Simulation summary

model SiOCH: methylated a-SiO2, 2.8 Si-CH3 nm⁻², 1.4 OH nm⁻², 1-hexyne adsorbed, 1.45 nm² cell, gas at 10 Pa by transition-state theory on r2SCAN+rVV10 (remark: not checked against measurements; one patch of a glass that a learned potential made; the slab may have a lower form) → log10(equilibrium coverage) of the molecularly adsorbed species at 250 °C, as a fraction of sites and with reactions neglected -6.4